{"compound": "zinc-blende-type AlN alloyed with B at a cation fraction of 8.33%", "system": "stress-free, one quasi-random Al44B4N48 cell", "method": "PBEsol", "remark": "not checked against measurements", "a [Å]": 4.315}
{"compound": "gas-phase dissociative ionization e⁻ + tfac → CH3C(O)CHCCF3⁺ (as loosely held pieces) + O + 2 e⁻", "system": "parent molecule: the neutral radical of the trifluoroacetylacetonato ligand", "method": "ωB97M-V//ωB97X-D3(BJ)", "remark": "not checked against measurements", "0 K thermochemical limit for the reaction [eV]": 13.01}
{"compound": "YMg4Cu", "space_group": "Cmmm", "system": "r2SCAN structure, axes c < a < b", "method": "HSE06", "specific Sharvin conductance, (111) plane [×10¹⁵ S/m²]": 0.466}
{"compound": "amorphous In-Ga-Zn oxide (In:Ga:Zn = 1:2:1)", "system": "Ga atom (bonded to 4 O; 3.49 Å from the defect) at an O vacancy (charge +2; the missing O was bonded to 1 In, 1 Ga and 1 Zn; nearest metals Zn at 2.1 Å, Ga at 2.7 Å, In at 2.9 Å, Zn at 3.4 Å and Ga at 3.5 Å)", "method": "r2SCAN", "remark": "not checked against measurements; a learned potential made the glass; includes a lasting rearrangement of the glass; without the cell's charged background, about 0.2 eV higher per unit of positive charge; with the core hole its sign may differ", "initial-state Ga 1s core-level shift (CLS) from the mean Ga binding energy in the defect-free film [eV]": -0.01, "ΔE_B(Ga 1s, initial state) with respect to the same site in the defect-free cell [eV]": -0.11}
{"compound": "Si0.5Ge0.5(100), with OH on each dimer's Si and H on its Ge, on alternate sides of the row, after replacing 3.3 OH per nm² by Cl", "system": "removal of one surface atom as SiCl(g), 1.23 nm² cell", "method": "HSE06//r2SCAN+rVV10", "remark": "not checked against measurements; an upper bound; one random arrangement of the alloy", "removal energy at the easiest site found, with any ligands taken from the surface [eV]": 5.53}
{"compound": "Cu2O(100) with 5.6×10¹⁴ cm⁻² bridging OH (copper native oxide model)", "system": "reaction AlMe3 → AlMe2* + Me* (AlMe3 = trimethylaluminium), 1.43 nm² cell", "method": "rev-vdW-DF2//r2SCAN+rVV10", "remark": "not checked against measurements", "ΔE, separated reactants → adsorbed products, annealed surface [eV]": -0.64}
{"compound": "MgO", "system": "carbon-on-magnesium substitution, charge -2, 2 unpaired electrons, C relaxed off the site, like an interstitial beside a vacancy, no free-carrier scattering, 1e20 defects/cm³", "method": "HSE06 (partly with r2SCAN force constants) + T-matrix and Boltzmann transport", "remark": "the same calculation in r2SCAN missed its lab check on dopants that give free carriers; the defect's scattering is probably a little low; leaves out scattering by the defect's spin or reorientation", "phonon thermal conductivity at 300 K with defect-induced force-constant changes but no mass difference [W/m·K]": 32.4}
{"compound": "aqueous cleavage of the Si-O bond of Si(OH)2-O in the ring Si(OH)2O(Si(OH)2O)3 (a cluster model of SiO2) by HF2⁻", "system": "3 further explicit waters, etchant at 1 mol/L, associative path", "method": "ωB97M-V/SMD//B3LYP-D4", "remark": "this method missed its lab check; in ωB97M-V/SMD it lies below a neighboring minimum, so is no barrier from that side", "Gibbs free energy change at 25 °C from the isolated reactants to the third transition state (transfer of hydrogen) [kJ mol⁻¹]": 12.6, "fourth transition-state free energy with respect to infinitely separated reactants (silicon–oxygen bond cleavage, 25 °C) [kJ mol⁻¹]": 7.6}
{"compound": "the gas-phase dissociative ionization e⁻ + TaF5(OH2) → TaF4(OH2) + F⁺ + 2 e⁻", "method": "r2SCAN-D4//ωB97X-D3(BJ)", "remark": "not checked against measurements", "0 K thermochemical limit for the reaction [eV]": 23.88}
{"compound": "OsAl", "space_group": "Pm-3m", "system": "N trapped at a vacancy of Al, N next to 2 Al and 3 Os, one Os atom moved from its own site to a site of Al", "method": "r2SCAN", "remark": "not checked against measurements; the lone vacancy reconstructs, with one Os atom moved from its own site to a site of Al", "binding energy E_b between the vacancy and the N interstitial (zero-point vibrations omitted, positive if binding is favourable) [eV]": 0.80, "interstitial N–vacancy binding energy including zero-point energy (positive = attractive) [eV]": 0.79}
{"compound": "bare hexagonal La2O3(0001)", "system": "reaction SiMe3(NMe2) → SiMe3* + NMe2* (dissociative adsorption), 1.20 nm² cell", "method": "r2SCAN+rVV10", "remark": "not checked against measurements", "precursor-state adsorption energy before reaction (negative = bound) [eV]": -0.95, "E(product) − E(separated reactants) [eV]": -1.15, "energy change from the separated reactants to the product, at the best site located [eV]": -1.20}
{"compound": "interstitial H near the SiO2/Si0.75Ge0.25(110) interface, with the Si0.75Ge0.25 strained to Si", "system": "0.1 Å into the Si0.75Ge0.25 from interface 2, bonded to 2 Si at charge +1, bonded to 1 Si at charge -1", "method": "r2SCAN", "remark": "one site in one model; shallow levels aren't counted; its depth differs with its charge", "equilibrium trap charge state with the Fermi level at E_v of Si0.75Ge0.25 [e]": 1, "stable charge q at the Si0.75Ge0.25 conduction-band edge Fermi level position [e]": -1}
{"compound": "α-Al2O3", "space_group": "R-3c", "system": "Sn on Al's site, charge 0, spin 1/2, about C3 symmetry", "method": "PBEsol on HSE06 geometries", "remark": "this charge is never the stable one", "sum of Al atomic spin populations [electrons]": 0.02, "sum of O atomic spin populations [electrons]": 0.61, "sum of Sn atomic spin populations [electrons]": 0.36}
{"compound": "amorphous Ga2O3", "system": "O atom (bonded to 3 Ga; 2.56 Å from the defect) at an O vacancy holding one H (charge +1; as H on metal; the missing O was bonded to 3 Ga; nearest metals Ga at 1.7 Å, Ga at 1.9 Å, Ga at 2.1 Å, Ga at 3.3 Å and Ga at 3.4 Å)", "method": "LAK on r2SCAN geometries", "remark": "such values missed their lab check; a learned potential made the glass", "electric quadrupole coupling constant C_Q of the O-17 nucleus [MHz]": 5.31}
{"compound": "trisilylamine adsorbed on hydroxylated anatase TiO2(001), with 4.7 terminal OH per nm²", "system": "coverage 0.78 per nm², intact", "method": "r2SCAN+rVV10", "remark": "not checked against measurements; the real surface's reconstruction is left out", "adsorption energy (negative if bound) [eV]": -0.75}
{"compound": "InGaZnO4 in a low-density amorphous state at 5.24 g/cm³", "system": "O atom (bonded to 2 In and 1 Ga; 3.27 Å from the defect) at interstitial H (charge -1; as H on metal; nearest metals Zn at 1.7 Å, Zn at 1.8 Å, Ga at 3.3 Å, In at 3.5 Å and In at 3.6 Å)", "method": "HSE06 on r2SCAN geometries", "remark": "such values missed their lab check; a learned potential made the glass; usually not the lowest form at this charge; includes a lasting rearrangement of the glass", "electric quadrupole coupling constant C_Q of the O-17 nucleus [MHz]": 6.04}
{"compound": "Pd5InP", "space_group": "P4/mmm", "system": "r2SCAN structure", "method": "HSE06", "specific Sharvin conductance, (001) plane [×10¹⁵ S/m²]": 0.285, "specific Sharvin conductance, (100) plane [×10¹⁵ S/m²]": 0.211, "specific Sharvin conductance, (110) plane [×10¹⁵ S/m²]": 0.222, "specific Sharvin conductance, (101) plane [×10¹⁵ S/m²]": 0.230, "specific Sharvin conductance, (111) plane [×10¹⁵ S/m²]": 0.226}
{"compound": "gas-phase reaction Y(NHMe)3 → YH(NHMe)2 + HN=CH2", "method": "ωB97M-V//PBE0-D3(BJ)", "remark": "not checked against measurements", "reaction enthalpy ΔH_r at T = 298 K [kJ mol⁻¹]": 198.8, "ΔG (298 K, 1 bar) [kJ mol⁻¹]": 153, "ΔG (500 K, 1 bar) [kJ mol⁻¹]": 121, "ΔG (700 K, 1 bar) [kJ mol⁻¹]": 88}
{"compound": "gas-phase reaction TiI4 + H2S → TiI3(SH) + HI", "method": "transition-state theory on ωB97M-V//PBE0-D3(BJ)", "remark": "not checked against measurements; the barrier from the reactants' complex may be much higher", "base-10 logarithm of the per-molecule reaction rate in s⁻¹ at 200 °C and p(co-reactant) = 100 Pa": -6.8, "base-10 logarithm of the per-molecule reaction rate in s⁻¹ at 300 °C and p(co-reactant) = 100 Pa": -5.0, "base-10 logarithm of the per-molecule reaction rate in s⁻¹ at 400 °C and p(co-reactant) = 100 Pa": -3.7}
{"compound": "HF2⁻-mediated Ge–Si bond breaking with NH4⁺ participation in the SiGe model compound GeH2(SiH3)-SiH3 in water", "system": "3 further explicit waters, etchant at 1 mol/L, its parts already together, direct path with no adduct", "method": "ωB97M-V/SMD//B3LYP-D4", "remark": "this method missed its lab check; ωB97M-V's barriers for Ge and SiGe are far above those from measured etch rates", "Gibbs energy of activation at 25 °C taken as the largest increase from the reactants or any preceding minimum [kJ mol⁻¹]": 165.0, "log₁₀(k_TST/s⁻¹) per bond (25 °C, [preassociated etchant] = 1 M)": -16.1}
{"compound": "first transition state for Si-N bond breaking in silicon nitride wet etching (cluster model SiF3-NHSiH3, aqueous, H2O attack assisted by HF)", "system": "3 further explicit waters, etchant at 1 mol/L, associative path; at this point: Si-O forms", "method": "B3LYP-D4/C-PCM", "remark": "the vibrations don't confirm a saddle", "d(Si–N) for the bond to the leaving group [Å]": 1.664, "absolute value of the imaginary frequency [cm^-1]": 27, "length of the forming Si–O bond [Å]": 3.222, "∠(forming bond, bond to LG) [°]": 67}
{"compound": "polar orthorhombic (Pca21) HfO2 with Al on 6.25% of the cation sites and compensating vacancies on 1.56% of the O sites, with the dopants filling adjacent cation planes in turn, normal to the polar phase's b axis", "system": "stress-free, Hf30Al2O63 cell", "method": "LDA", "remark": "not checked against measurements", "average high-frequency dielectric constant ε_∞": 5.02}
{"compound": "vacuum-separated HfO2 (011) slab containing 8 cation layers and constructed from the monoclinic structure (space group P21/c)", "system": "with 3 H2O taken up on each face per 37 Å² cell", "method": "one-shot HSE06 on r2SCAN+rVV10 orbitals and geometries", "remark": "not checked against measurements; sensitive to the arrangement of H; the k-mesh can miss a band edge", "E_vac − E_CBM(bulk) averaged over both faces [eV]": 0.88}
{"compound": "4H-SiC (P63mc) with Bi on 2.08% of the C sites (1.0×10²¹ cm⁻³)", "system": "periodic array of neutral dopants, site beside 4 Si (hexagonal), at the undoped r2SCAN lattice, site symmetry 3m, no spin-orbit coupling", "method": "r2SCAN", "remark": "the same calculation in HSE06 missed its lab check; another form is close in energy, and other methods may prefer it", "optical mass for the same number of electrons added to the frozen bands of the undoped host [m₀]": 0.430, "rigid-band unscreened plasma energy of the pristine host at equal electron density [eV]": 1.80}